Task: estimate the r²SCAN result for NdNiB in P4/nmm.
Answer: volume 17.3 Å³/atom

Task: estimate the r²SCAN result for La2CoVO6 in P21/c.
Answer: volume 12.0 Å³/atom

Q: What does r²SCAN give for Nb5VO15 in P-1?
A: The mass density is 5.08 g cm⁻³ and the atomisation energy per atom is 6.59 eV atom⁻¹.

Q: What does r2SCAN+rVV10 give for the (114) surface of NaBiMo2O8 in I-4?
A: The surface energy σ is 0.63 J/m^2.

Q: What does HSE06 give for BeSiN2 in Pna21?
A: The optical permittivity ε_opt is 4.25, the lowest Γ-point optical vibrational wavenumber is 157 cm⁻¹ and the wavenumber of the highest vibrational mode at the Brillouin zone center with TO–LO splitting is 1111 cm⁻¹.

Q: What does r²SCAN give for the HfTi2Al(100) surface in I4/mmm?
A: The surface energy σ is 1.93 J/m^2.

Task: estimate the HSEsol result for Ag15MgCd8AlGe7Se32 in P1.
Answer: mass density 5.66 g cm⁻³ and decomposition energy (negative if stable) 7 meV/atom

Task: estimate the r²SCAN result for Sr3BeO4 in R-3c.
Answer: formation energy per atom -2.98 eV atom⁻¹